Task: estimate the GGA-PBE result for tetragonal Ba₂SnRuO₆ [P4/mmm].
Answer: spin polarisation of the electronic states near the Fermi level -21.38 %

Q: What does r²SCAN give for hexagonal Pt₄GeV [P6̄m2] (-1.2% biaxial strain in the (0001) plane)?
A: The spin polarisation of the electronic states near the Fermi level is 51.74 %, the largest on-site spin moment is 1.583 μ_B, the total energy per atom referenced to zero strain is 5.821 meV per atom and the mean biaxial stress (tension positive) is -4.991 GPa.